We ran HSE06 on r²SCAN geometries on an In atom (bonded to 5 O; 3.99 Å from the defect) at an O vacancy holding one H (charge +1; as H on metal; the missing O was bonded to 1 In and 2 Ga; nearest metals Ga at 1.7 Å, In at 2.0 Å, Ga at 2.8 Å, Ga at 2.9 Å and Ga at 3.3 Å) in amorphous mixed oxide of indium, gallium and zinc in the atomic proportions 2:3:1 (remark: such values missed their lab check, which had only other elements; a learned potential made the glass) and found that its C_Q (e²qQ/h) of ¹¹⁵In is 161 MHz.
When an In atom (bonded to 6 O; to 5 O without the defect; 3.55 Å from the defect) at interstitial H (charge -1; as a hydroxyl; nearest metals In at 2.6 Å, Zn at 2.6 Å, In at 2.7 Å, In at 2.8 Å and Zn at 2.9 Å) in amorphous mixed oxide of indium, gallium and zinc in the atomic proportions 10:1:1 is calculated with DFT-r2SCAN (remark: such values missed their lab check, which had only other elements; a learned potential made the glass; it may ionize in a larger cell; metals trap two of the electrons, and in HSE06 such forms are almost never as stable as charge +1; the sign means little, as η is near 1), the C_Q (e²qQ/h) of ¹¹⁵In is 239 MHz and the asymmetry parameter η of the electric field gradient tensor is 0.96.
When an In atom (bonded to 5 O; 2.82 Å from the defect) at an O vacancy (charge +2; the missing O was bonded to 2 In and 1 Zn; nearest metals In at 2.3 Å, In at 2.4 Å, Zn at 2.8 Å, In at 2.8 Å and In at 3.1 Å) in amorphous In-Ga-Zn oxide (In:Ga:Zn = 2:1:2) is calculated with DFT-r2SCAN (remark: such values missed their lab check, which had only other elements; a learned potential made the glass), the C_Q (e²qQ/h) of ¹¹⁵In is 127 MHz and the asymmetry parameter η of the electric field gradient tensor is 0.25.
We ran LAK on r²SCAN geometries on an In atom (bonded to 5 O; 2.56 Å from the defect) at an O vacancy holding one H (charge +1; as H on metal; the missing O was bonded to 3 In; nearest metals In at 2.1 Å, In at 2.3 Å, In at 2.6 Å, In at 2.9 Å and In at 3.3 Å) in amorphous In-Ga-Zn oxide (In:Ga:Zn = 5:1:6) (remark: such values missed their lab check, which had only other elements; a learned potential made the glass) and found that its C_Q (e²qQ/h) of ¹¹⁵In is -232 MHz.
We ran DFT-r2SCAN on an In atom (bonded to 5 O at 2.01 to 2.21 Å) in low-density amorphous InGaZnO$_{4}$ (5.24 g/cm³) (defect-free, quenched sample 2) (remark: such values missed their lab check, which had only other elements; a learned potential made the glass) and found that its C_Q (e²qQ/h) of ¹¹⁵In is -355 MHz and its asymmetry parameter η of the electric field gradient tensor is 0.85.
When an In atom (bonded to 6 O; to 7 O without the defect; 2.39 Å from the defect) at an O vacancy (charge +2; the missing O was bonded to 3 In and 1 Ga; nearest metals In at 2.1 Å, Ga at 2.1 Å, In at 2.4 Å, In at 2.7 Å and Ga at 3.1 Å) in amorphous indium gallium oxide with an atomic In:Ga ratio of 2:1 is calculated with LAK on r²SCAN geometries (remark: such values missed their lab check, which had only other elements; a learned potential made the glass), the C_Q (e²qQ/h) of ¹¹⁵In is -207 MHz.
When an In atom (bonded to 5 O; 3.76 Å from the defect) at an O vacancy holding one H (charge +1; as H on metal; the missing O was bonded to 3 In and 1 Ga; nearest metals In at 2.0 Å, In at 2.2 Å, In at 2.3 Å, Ga at 2.9 Å and In at 3.7 Å) in amorphous indium gallium oxide with an atomic In:Ga ratio of 3:1 is calculated with LAK on r²SCAN geometries (remark: such values missed their lab check, which had only other elements; a learned potential made the glass), the C_Q (e²qQ/h) of ¹¹⁵In is 340 MHz.
When an In atom (bonded to 6 O at 2.09 to 2.34 Å) in amorphous indium gallium oxide with an atomic In:Ga ratio of 1:1 (defect-free, quenched sample 3) is calculated with DFT-r2SCAN (remark: such values missed their lab check, which had only other elements; a learned potential made the glass), the C_Q (e²qQ/h) of ¹¹⁵In is -199 MHz and the asymmetry parameter η of the electric field gradient tensor is 0.76.
We ran LAK on r²SCAN geometries on an In atom (bonded to 6 O; 3.21 Å from the defect) at interstitial H (charge +1; as a hydroxyl; nearest metals Zn at 2.3 Å, In at 2.6 Å, In at 2.7 Å, In at 2.8 Å and In at 2.9 Å) in amorphous mixed oxide of indium, gallium and zinc in the atomic proportions 5:1:3 (remark: such values missed their lab check, which had only other elements; a learned potential made the glass) and found that its C_Q (e²qQ/h) of ¹¹⁵In is 223 MHz.
When an In atom (bonded to 5 O; 2.64 Å from the defect) at interstitial H (charge -1; as a hydroxyl; nearest metals Ga at 2.5 Å, Zn at 2.6 Å, Zn at 2.6 Å, In at 2.6 Å and Zn at 2.7 Å) in amorphous In-Ga-Zn oxide (In:Ga:Zn = 1:1:4) is calculated with DFT-r2SCAN (remark: such values missed their lab check, which had only other elements; a learned potential made the glass; it may ionize in a larger cell; metals trap two of the electrons, and in HSE06 such forms are almost never as stable as charge +1), the C_Q (e²qQ/h) of ¹¹⁵In is 172 MHz and the asymmetry parameter η of the electric field gradient tensor is 0.78.
When an In atom (bonded to 6 O; 3.96 Å from the defect) at an O vacancy holding one H (charge -1; as H on metal; the missing O was bonded to 3 In and 1 Zn; nearest metals In at 1.9 Å, In at 2.2 Å, In at 2.2 Å, In at 2.4 Å and Zn at 2.9 Å) in amorphous mixed oxide of indium, gallium and zinc in the atomic proportions 4:2:3 is calculated with LAK on r²SCAN geometries (remark: such values missed their lab check, which had only other elements; a learned potential made the glass; it may ionize in a larger cell; metals trap two of the electrons, and in HSE06 such forms are almost never as stable as charge +1), the C_Q (e²qQ/h) of ¹¹⁵In is 220 MHz.
We ran HSE06 on r²SCAN geometries on an In atom (bonded to 5 O at 2.07 to 2.16 Å) in amorphous In-Ga-Zn oxide (In:Ga:Zn = 3:1:2) (defect-free, quenched sample 2) (remark: such values missed their lab check, which had only other elements; a learned potential made the glass) and found that its C_Q (e²qQ/h) of ¹¹⁵In is -177 MHz.
We ran LAK on r²SCAN geometries on an In atom (bonded to 6 O; 2.58 Å from the defect) at interstitial H (charge -1; as a hydroxyl; nearest metals Zn at 2.4 Å, In at 2.5 Å, Zn at 2.6 Å, In at 2.6 Å and Zn at 2.8 Å) in amorphous indium zinc oxide with an atomic In:Zn ratio of 1:3 (remark: such values missed their lab check, which had only other elements; a learned potential made the glass; metals trap two of the electrons, and in HSE06 such forms are almost never as stable as charge +1; includes a lasting rearrangement of the glass) and found that its C_Q (e²qQ/h) of ¹¹⁵In is 201 MHz.
When an In atom (bonded to 6 O; to 5 O without the defect; 3.31 Å from the defect) at interstitial H (charge -1; as H on metal; nearest metals In at 1.8 Å, In at 2.0 Å, Ga at 2.8 Å, In at 3.1 Å and Zn at 3.2 Å) in amorphous In-Ga-Zn oxide (In:Ga:Zn = 2:2:1) is calculated with LAK on r²SCAN geometries (remark: such values missed their lab check, which had only other elements; a learned potential made the glass; usually not the lowest form at this charge), the C_Q (e²qQ/h) of ¹¹⁵In is -260 MHz.
We ran HSE06 on r²SCAN geometries on an In atom (with a share of the trapped electrons; neighbours O at 2.23, 2.26, 2.33 and 2.43 Å; nearest metal Zn at 2.97 Å; 3.5 Å from the defect) at interstitial H (charge -1; as a hydroxyl; nearest metals Zn at 2.5 Å, Zn at 2.6 Å, In at 2.7 Å, Ga at 3.0 Å and Zn at 3.0 Å) in amorphous mixed oxide of indium, gallium and zinc in the atomic proportions 1:3:6 (remark: such values missed their lab check, which had only other elements; a learned potential made the glass; it may ionize in a larger cell; metals trap two of the electrons, and in HSE06 such forms are almost never as stable as charge +1; includes a lasting rearrangement of the glass) and found that its C_Q (e²qQ/h) of ¹¹⁵In is -262 MHz and its asymmetry parameter η of the electric field gradient tensor is 0.48.
When an In atom (bonded to 5 O; 2.53 Å from the defect) at an O vacancy holding one H (charge -1; as H on metal; the missing O was bonded to 2 In and 2 Zn; nearest metals Zn at 1.5 Å, In at 2.1 Å, In at 2.2 Å, Zn at 2.4 Å and In at 3.4 Å) in amorphous mixed oxide of indium, gallium and zinc in the atomic proportions 2:1:1 is calculated with DFT-r2SCAN (remark: such values missed their lab check, which had only other elements; a learned potential made the glass; it may ionize in a larger cell; metals trap two of the electrons, and in HSE06 such forms are almost never as stable as charge +1), the C_Q (e²qQ/h) of ¹¹⁵In is -197 MHz and the asymmetry parameter η of the electric field gradient tensor is 0.54.